First-principles data

## low-density amorphous InGaZnO<sub>4</sub> (5.53 g/cm³), O atom (bonded to 1 In, 1 Ga and 2 Zn; 3.26 Å from the defect) at an O vacancy (charge 0; the missing O was bonded to 2 In, 1 Ga and 1 Zn; nearest metals Zn at 1.5 Å, Ga at 1.6 Å, In at 2.3 Å, In at 2.6 Å and Zn at 3.8 Å)
LAK on r²SCAN geometries results
remark: such values missed their lab check; a learned potential made the glass; the sign means little, as η is near 1
C_Q(¹⁷O): -3.59 MHz

## amorphous In-Ga-Zn oxide (In:Ga:Zn = 4:2:3), O atom (bonded to 1 In, 1 Ga and 1 Zn; 2.22 Å from the defect) at interstitial H (charge +1; as a hydroxyl; nearest metals In at 2.6 Å, In at 2.7 Å, Zn at 2.9 Å, In at 3.2 Å and In at 3.3 Å)
DFT-r2SCAN results
remark: such values missed their lab check; a learned potential made the glass; the sign means little, as η is near 1
C_Q(¹⁷O): 3.68 MHz
quadrupole asymmetry parameter η: 0.99